DFT results

a free-standing (101) film of 8 cation layers cut from non-polar orthorhombic (Pbcn) ZrO2, indexed on a 5.0 × 5.6 × 5.2 Å cell, bare
functional: LDA on r2SCAN+rVV10 geometries
remark: not checked against measurements; the Pbcn crystal isn't quite a minimum; the film left that phase as it relaxed, and what it became depends on the search
surface excess energy per unit area relative to the parent crystal, averaged over both sides: 1.138 J/m²
ΔE vs. bulk monoclinic (P21/c): 558.0 meV per cation
absolute electrostatic potential energy difference between the vacuum regions on either side of the slab: 0.01 eV